DFT results

When Np (100) (#129) (11.4 Å film) is calculated with LDA+SOC, the work function is 3.95 eV.
When substitutional Mn on the Mg site (Mn(Mg)) in Mg2PdZn5 (#139) (1 in 8) is calculated with DFT-PBEsol, the substitution energy is 0.43 eV.